DFT results

Task: estimate the HSE06 ΔSCF on r2SCAN+rVV10 geometries result for a surface Hf atom (bonded to 4 O, and to O of the adsorbate; 0.7 Å below the adsorbate-free surface's top heavy atom) beside intact adsorbed AlMe2(OiPr) on bare monoclinic-phase HfO2 (001) substrate (θ = 0.95 nm⁻²) (remark: its lab check passed, but had no case like this; the surface is metastable, as it has a lower form; its calibration, in a metal, may not carry over; at best metastable, as a reacted form is lower; a bond of the surface opens; less sure for a transition metal in a compound).
Answer: binding energy E_b of the hafnium 4f7/2 level with respect to the vacuum level of the surface without adsorbates (calibrated to one measured line) 22.13 eV